{"compound": "W3Ta2Nb", "space_group": "No. 35", "method": "LDA", "DOS near EF (about ±0.2 eV) [states/eV per atom]": 0.684}
{"compound": "RhMoNbTa", "space_group": "No. 99", "method": "vdW-DF3-opt2", "DOS near EF (about ±0.2 eV) [states/eV per atom]": 0.750, "mean magnitude of the group velocity on the Fermi surface [10⁵ m/s]": 3.962}
{"compound": "W2NbMoC2", "space_group": "No. 6", "method": "r²SCAN", "DOS near EF (about ±0.2 eV) [states/eV per atom]": 0.392, "isotropically averaged Drude plasma energy [eV]": 5.682, "direction-averaged ρλ [10⁻¹⁶ Ω m²]": 10.16}
{"compound": "CuNiLaCa", "space_group": "No. 38", "method": "PBEsol+SOC", "DOS near EF (about ±0.2 eV) [states/eV per atom]": 0.765, "mean magnitude of the group velocity on the Fermi surface [10⁵ m/s]": 3.342}